erbium aluminate (Pnma) by HSE06 (remark: 4f levels left out) => calculated lowest direct bandgap 7.80 eV, calculated band-gap energy (incl. SOC) 7.70 eV
titanium phosphide (Fm3̄m) by r²SCAN => shear modulus G 90 GPa, tensile modulus 224 GPa
GeIBr (P3m1) by HSE06+D3 => magnetization M 0.00 Bohr magnetons per atom
beta-bismuth tetratitanate by an independent-particle absorption spectrum (r2SCAN, shifted to HSE06's gap) => calculated offset of the absorption edge above Eg 0.65 eV, birefringence Δn at 589 nm 0.130, real refractive index (589 nm) 2.44
SrZr₅O₁₁ (Cmcm) by r²SCAN => magnetization M 0.00 Bohr magnetons per atom
Mg₂GeSiN₄ (Pc), temperature: 600, bands: hse06, carriers: electrons, doping: 19 by phonons at Γ and the response to a field (r2SCAN) => εs (AMSET input) 8.5, effective PO phonon energy ħω_PO 97 meV
MgGa₂SnN₄ (I4̄2m), temperature: 300, mass of: N, mass: 75.0 by Boltzmann equation in r2SCAN+rVV10, with N's mass set to 75 => average lattice thermal conductivity at 300 K (BTE, r2SCAN) with the atomic mass of one element changed 54.02 W/mK, largest eigenvalue of κ_lat (r2SCAN, phonon BTE, T = 300 K, one element's mass altered) 54.40 W/mK, minimum over directions of the lattice thermal conductivity κl at 300 K from r2SCAN Boltzmann transport with mass substitution on one element 53.83 W/mK, ratio of maximum to minimum directional lattice thermal conductivity at 300 K from the Boltzmann transport equation with r2SCAN and an altered atomic mass for one element 1.01, orientationally averaged lattice thermal conductivity κl at 300 K with monoisotopic elements and mass substitution on one species (Peierls–Boltzmann equation, r2SCAN) 56.16 W/mK, mean phonon Γ/ω at 300 K (r2SCAN BTE, atomic mass of one species altered) 0.26 %
MgCd₃Te₄ (Amm2) by r2SCAN+rVV10 => lattice thermal conductivity along the a axis at 300 K from the Boltzmann transport equation with r2SCAN 4.15 W/mK, b-axis lattice thermal conductivity at 300 K from the Boltzmann transport equation with r2SCAN 3.69 W/mK, c-axis κ_lat at 300 K from first-principles Boltzmann transport (r²SCAN) 3.93 W/mK, phonon mean free path at which the normalized cumulative κL reaches 0.5 (BTE with r2SCAN, T = 300 K) 106.5 nm, isotopically pure average lattice thermal conductivity at 300 K (r2SCAN, BTE) 3.97 W/mK, four-phonon contribution to the total scattering rate of heat-carrying phonons at 300 K (BTE, r2SCAN) 31.0 %
RbAg₃Al₂ (Cmcm) by r²SCAN => magnetization M 0.00 Bohr magnetons per atom
BaPdS₂ (Cmcm), (110) surface plane by r2SCAN+rVV10 => surface formation energy 0.53 J/m^2
Al₂GeS (I4̄2d) by strained cells' levels (r2SCAN, without spin-orbit coupling) => deformation potential constant for holes 0.8 eV
Na₂CdGe₂S₆ (Cc) by AMSET (on r2SCAN's bands) => electron mobility in the photodiode 13.3 cm² V⁻¹ s⁻¹, hole mobility in the photodiode 5.4 cm² V⁻¹ s⁻¹
Ru₃Rh₅ (Pmm2) by anisotropic Eliashberg theory in r2SCAN => r2SCAN superconducting critical temperature from the anisotropic Eliashberg equations with any spin–orbit coupling (SOC) correction applied 1.7 K
Zn₂SeS (P4̄m2) by r²SCAN => magnetization M 0.00 Bohr magnetons per atom
ScIn3S6 (R3) by AMSET without the carriers' screening of phonons (r2SCAN's bands fitted to HSE06's, with spin-orbit coupling) => fraction of hole scattering due to polar phonons in the pure crystal at 900 K 98 %, AMSET p-type PF_best/PF_worst at 900 K and the optimal doping for the best axis 1.2, AMSET best-axis power factor S²σ at optimal hole doping at 900 K 8.9 μW/(cm K²), hole conductivity σp from AMSET (10¹⁹ holes/cm³, 900 K) 3 S/cm, μh (p = 10¹⁹ cm⁻³, 900 K, AMSET) 2 cm² V⁻¹ s⁻¹
Ti₃Si (P4₂/n) by PBEsol => cell volume per atom 15.8 Å³/atom
CaGa₂Al₂ (I4/mmm) by r²SCAN => magnetization M 0.00 Bohr magnetons per atom
MgZn₄Se₅ (P3m1), (112̄0) surface plane by r²SCAN => surface formation energy 0.38 J/m^2
CoBe (Pm-3m) by r²SCAN => inverse absorption coefficient α⁻¹ at 30.4 nm from time-dependent density functional theory 24.8 nm, inverse absorption coefficient α⁻¹ at 58.4 nm from time-dependent density functional theory 6.8 nm, TD-DFT reflectivity R at λ = 30.4 nm 0.84 %, TD-DFT reflectivity R at λ = 58.4 nm 17.7 %
HfPt₈ (I4/mmm) by r2SCAN+rVV10 => cell volume per atom 15.5 Å³/atom
Ga₂AlN₃ (Cmc2₁), temperature: 600, bands: hse06, carriers: holes, doping: 19 by AMSET without the carriers' screening of phonons (r2SCAN's bands fitted to HSE06's, with spin-orbit coupling) => p-type carrier mobility at 600 K computed with AMSET 9 cm² V⁻¹ s⁻¹, AMSET-calculated p-type mobility at 600 K along the axis with the second-highest mobility 7 cm² V⁻¹ s⁻¹, fraction of hole scattering due to polar phonons in the pure crystal at 600 K 88 %, intrinsic hole–polar-phonon scattering rate at 600 K 107.0 per ps, μh (p = 10¹⁹ cm⁻³, 600 K, AMSET) 6 cm² V⁻¹ s⁻¹, hole conductivity σp from AMSET (10¹⁹ holes/cm³, 600 K) 10 S/cm
HfSeS (P2₁/m) by HSE06+D3 => cell volume per atom 22.6 Å³/atom
cadmium manganite (I4₁/amd), gap: G0W0, wavelength: 248, period: 100, width: 30, height: 150 by r2SCAN with the gap of VASP's G0W0 from r2SCAN, with independent particles => optical constant n of the film at a wavelength of 248 nm 2.82, extinction coefficient κ of the film at a wavelength of 248 nm 0.64
PZT 75/25 (Pm) by r²SCAN => ω_max(Γ) without LO-TO splitting 774 cm⁻¹, position of the strongest Raman peak between 120 and 400 cm⁻¹ 146 cm⁻¹, Raman scattering efficiency of the strongest peak in the 120–400 cm⁻¹ range 300.4 10⁻⁹ per cm and steradian, Raman area ratio A_peak/A_total (strongest peak within 120–400 cm⁻¹ over full spectrum) 16 %, differential Raman cross-section per unit volume summed over all non-LO lines between 120 and 400 cm⁻¹ 1128.6 10⁻⁹ per cm and steradian
Na₃MoN₃ (Cc) by DD-RSH-CAM with spin-orbit coupling => calculated bandgap 3.40 eV
Mn₃Pd₇ (C2/m), (010) surface plane by r2SCAN+rVV10 => workfunction 4.65 eV
MgVO₃ (Cmcm) by r2SCAN+U => thermal-conductivity-weighted median phonon mean free path Λ50 at 300 K (Boltzmann transport, r2SCAN with Hubbard U) 65.4 nm, four-phonon scattering fraction for heat-carrying modes at 300 K from the Boltzmann transport equation with r2SCAN+U 22.3 %, Δκ_lat/κ_lat on full isotopic enrichment of every element (r2SCAN+U, 300 K) 0.63 %
Ho2PdTl2In6 (P4/mmm) by r²SCAN => cell volume per atom 24.0 Å³/atom
CaHgCd2Se4 (I-42m) by AMSET without the carriers' screening of phonons (r2SCAN's bands fitted to HSE06's, with spin-orbit coupling) => μn at 600 K from AMSET 59 cm² V⁻¹ s⁻¹, (S²σ)_max (n-type, T = 600 K, AMSET) 2.9 μW/(cm K²), S (AMSET, ne = 10¹⁹ cm⁻³, T = 600 K) -183 μV/K, peak dimensionless figure of merit for electron carriers at 600 K with an assumed phonon thermal conductivity κph 0.15, μe (AMSET, 600 K, second-best axis) 57 cm² V⁻¹ s⁻¹, electron POP scattering rate at 600 K (undoped crystal) 147.1 per ps
Y6CdTl5 (Cmmm), (100) surface by r²SCAN => workfunction 3.65 eV
GdCu₄Ga (Cmmm) by r²SCAN => largest atom-resolved magnetic moment 7.11 μB, saturation magnetic polarisation Js 0.00 T, magnitude of the spin polarization at the Fermi level 0.00 %, E(lowest non-FM order) − E(FM) -25 meV per magnetic atom
MgGa₂Se₂S₂ (R3̄m) by TASK => calculated direct–fundamental bandgap difference (TASK) 0.00 eV